Simulation summary

[DFT-HSE06] α-Al2O3 (R-3c), Ru on Al's site, charge +1, spin 1, about C1 symmetry, nucleus: Ru with 6 O at 1.93 to 1.99 Å, part of the defect and with the most spin (remark: transition-metal guests' couplings missed their lab check; the orbital term is left out, and may be large): principal value of A(¹⁰¹Ru) closest to zero = 34.8 MHz, ¹⁰¹Ru A-tensor eigenvalue with the second-largest absolute value = 93.6 MHz, ¹⁰¹Ru HFC principal value Ai (largest in magnitude) = 95.3 MHz, A_iso,cp(¹⁰¹Ru) = 21.6 MHz